Calculations on Sc$_{2}$Ti$_{2}$O$_{7}$ (space group C2/m, no. 12) with GGA-PBEsol yield a mean electronic relative permittivity of 4.673 and a long-wavelength refractive index (mean over directions) of 2.162.
With r²SCAN, we obtain for SrTe$_{2}$O$_{6}$ (space group Cmcm, no. 63) a mean electronic relative permittivity of 4.108 and a long-wavelength refractive index (mean over directions) of 2.027.
Calculations on spinel Si$_{3}$N$_{4}$ with GGA-PBE yield a mean electronic relative permittivity of 5.294. Experimentally, Si3N4 (amorphous) has an electronic permittivity of 3.8.
With r2SCAN+D3(BJ)-ATM, we obtain for MgZn$_{2}$Si$_{3}$N$_{6}$ (space group P31m, no. 157) a mean electronic relative permittivity of 4.880.
With GGA-PBE, we obtain for AlGa2B3N3P3 (space group P31m) (remark: doubtful) a mean electronic relative permittivity of 7.769.
Calculations on HfZrS4 (space group Pc) with GGA-PBEsol (remark: doubtful) yield a mean electronic relative permittivity of 12.78 and a long-wavelength refractive index (mean over directions) of 3.575.
With GGA-PBEsol, we obtain for ordered AlAs$_{0.25}$P$_{0.75}$ (space group P$\bar{4}$3m, no. 215) (remark: doubtful) a mean electronic relative permittivity of 8.609 and a long-wavelength refractive index (mean over directions) of 2.934.
With r²SCAN, we obtain for wurtzite-stannite Li$_{2}$CdGeS$_{4}$ a mean electronic relative permittivity of 4.595 and a long-wavelength refractive index (mean over directions) of 2.143.
Calculations on Na$_{2}$ZrMoO$_{6}$ (space group R3, no. 146) with GGA-PBE yield a mean electronic relative permittivity of 5.590, a long-wavelength refractive index (mean over directions) of 2.364 and a birefringence (extraordinary less ordinary index) of -0.038.
Calculations on ordered Ga$_{0.8}$Al$_{0.2}$P$_{0.2}$As$_{0.8}$ (space group I$\bar{4}$m2, no. 119) with GGA-PBEsol (remark: doubtful) yield a mean electronic relative permittivity of 12.54 and a long-wavelength refractive index (mean over directions) of 3.542.
Calculations on Mg4SnSi3N8 (space group P3m1) with GGA-PBE (remark: doubtful) yield a mean electronic relative permittivity of 5.372 and a long-wavelength refractive index (mean over directions) of 2.318.
With GGA-PBEsol, we obtain for Al$_{3}$P$_{2}$Sb (space group I$\bar{4}$m2, no. 119) (remark: doubtful) a mean electronic relative permittivity of 9.809 and a long-wavelength refractive index (mean over directions) of 3.132.